First-principles data

compound; system; functional; remark; length of the Si–H bond [angstrom]; interatomic distance between bonded Si atoms [angstrom]
monoclinic HfO2(-111) fluorinated to 18.3 F atoms/nm²; "Si atom (bonded to 3 H and Si; 2.2 Å above the adsorbate-free surface's top heavy atom) of intact adsorbed Si2H6, adsorbate coverage of 0.76 per nm²"; r2SCAN+rVV10; the surface is metastable, as it has a lower form; 1.48; 2.34